Calculated properties

Crystal; Symmetry; Case; Functional; Remark; Result
CaAl2Sb2O7; R32; at 300 K; r²SCAN; -; "lattice contribution to the thermal conductivity 5.1 W/(m K); isotopically pure lattice thermal conductivity 5.1 W/(m K); κL at 100 nm grain size 3.3 W/(m K); thermal diffusivity of the lattice 2.5 mm²/s; volumetric heat capacity at constant volume 2.01 MJ/(m³ K); specific-heat-weighted anharmonic phonon linewidth in percent of frequency 1.8"
Ag2NiGeS4; P1; at 300 K; r²SCAN; -; "lattice contribution to the thermal conductivity 0.67 W/(m K); isotopically pure lattice thermal conductivity 0.67 W/(m K); κL at 100 nm grain size 0.58 W/(m K); thermal diffusivity of the lattice 0.37 mm²/s; volumetric heat capacity at constant volume 1.82 MJ/(m³ K); specific-heat-weighted anharmonic phonon linewidth in percent of frequency 5.4"
O3-NaRhO₂; No. 166; at T = 300 K; r²SCAN; -; "lattice contribution to the thermal conductivity 39 W/(m K); isotopically pure lattice thermal conductivity 39 W/(m K); κL at 100 nm grain size 24 W/(m K); thermal diffusivity of the lattice 13 mm²/s; volumetric heat capacity at constant volume 3.00 MJ/(m³ K); specific-heat-weighted anharmonic phonon linewidth in percent of frequency 1.0"
HfTi7N8; Fm-3m; at 600 K; r²SCAN; "metallic, and in good metals electrons carry most of the heat; by r2SCAN, their part is 34 W/(m K) at 300 K; the lattice part leaves out scattering by electrons, so may be too high"; "lattice contribution to the thermal conductivity 8.6 W/(m K); isotopically pure lattice thermal conductivity 8.8 W/(m K); κL at 100 nm grain size 5.6 W/(m K); thermal diffusivity of the lattice 2.2 mm²/s; volumetric heat capacity at constant volume 3.91 MJ/(m³ K); specific-heat-weighted anharmonic phonon linewidth in percent of frequency 3.2"
C49 TiSi₂; -; at T = 600 K; r²SCAN; "metallic, and in good metals electrons carry most of the heat; by r2SCAN, their part is 43 W/(m K) at 300 K; the lattice part leaves out scattering by electrons, so may be too high"; "lattice contribution to the thermal conductivity 18 W/(m K); isotopically pure lattice thermal conductivity 19 W/(m K); κL at 100 nm grain size 14 W/(m K); thermal diffusivity of the lattice 6.4 mm²/s; volumetric heat capacity at constant volume 2.80 MJ/(m³ K); specific-heat-weighted anharmonic phonon linewidth in percent of frequency 0.85"
K₂MgSnTe₄; No. 121; at T = 300 K; r²SCAN+rVV10; -; "lattice contribution to the thermal conductivity 1.3 W/(m K); isotopically pure lattice thermal conductivity 1.3 W/(m K); κL at 100 nm grain size 0.94 W/(m K); thermal diffusivity of the lattice 1.1 mm²/s; volumetric heat capacity at constant volume 1.19 MJ/(m³ K); specific-heat-weighted anharmonic phonon linewidth in percent of frequency 2.3"
BaLaSi₄N₇; No. 186; at T = 600 K; r²SCAN; -; "lattice contribution to the thermal conductivity 2.1 W/(m K); isotopically pure lattice thermal conductivity 2.1 W/(m K); κL at 100 nm grain size 1.8 W/(m K); thermal diffusivity of the lattice 0.73 mm²/s; volumetric heat capacity at constant volume 2.81 MJ/(m³ K); specific-heat-weighted anharmonic phonon linewidth in percent of frequency 4.1"
ScIn(PO₄)₂; No. 119; at T = 600 K; r²SCAN; -; "lattice thermal conductivity along the a axis 4.5 W/(m K); lattice thermal conductivity along [010] 4.5 W/(m K); κph ∥ c 5.8 W/(m K)"
B27 FeB; -; at T = 600 K; r²SCAN; "metallic, and in good metals electrons carry most of the heat; the lattice part leaves out scattering by electrons, so may be too high"; "lattice thermal conductivity along the a axis 12 W/(m K); lattice thermal conductivity along [010] 20 W/(m K); κph ∥ c 15 W/(m K)"
CaSiP2; P41212; at 300 K; r²SCAN; -; "lattice thermal conductivity along the a axis 2.0 W/(m K); lattice thermal conductivity along [010] 2.0 W/(m K); κph ∥ c 1.9 W/(m K)"
warwickite-type MgScO(BO₃); -; at T = 600 K; r²SCAN; -; "lattice contribution to the thermal conductivity 3.6 W/(m K); isotopically pure lattice thermal conductivity 3.7 W/(m K); κL at 100 nm grain size 3.1 W/(m K); thermal diffusivity of the lattice 1.0 mm²/s; volumetric heat capacity at constant volume 3.51 MJ/(m³ K); specific-heat-weighted anharmonic phonon linewidth in percent of frequency 5.0"
CrSnMoO₆; No. 102; at T = 300 K; r²SCAN+U; -; "lattice thermal conductivity along the a axis 22 W/(m K); lattice thermal conductivity along [010] 22 W/(m K); κph ∥ c 25 W/(m K)"
SrMgSbF; No. 129; at T = 300 K; r²SCAN; -; "lattice contribution to the thermal conductivity 3.3 W/(m K); isotopically pure lattice thermal conductivity 3.3 W/(m K); κL at 100 nm grain size 2.4 W/(m K); thermal diffusivity of the lattice 2.0 mm²/s; volumetric heat capacity at constant volume 1.65 MJ/(m³ K); specific-heat-weighted anharmonic phonon linewidth in percent of frequency 2.5"
Ca₂MnN₃; No. 2; at T = 300 K; r²SCAN; -; "lattice thermal conductivity along the a axis 2.9 W/(m K); lattice thermal conductivity along [010] 4.6 W/(m K); κph ∥ c 4.9 W/(m K)"
CsDyMo₂O₈; No. 13; at T = 600 K; r²SCAN; -; "lattice thermal conductivity along the a axis 0.50 W/(m K); lattice thermal conductivity along [010] 0.84 W/(m K); κph ∥ c 1.2 W/(m K)"
Sr₇CaPt₂O₁₂; No. 155; at T = 300 K; r²SCAN; -; "lattice contribution to the thermal conductivity 4.0 W/(m K); isotopically pure lattice thermal conductivity 4.0 W/(m K); κL at 100 nm grain size 2.9 W/(m K); thermal diffusivity of the lattice 1.7 mm²/s; volumetric heat capacity at constant volume 2.37 MJ/(m³ K); specific-heat-weighted anharmonic phonon linewidth in percent of frequency 1.8"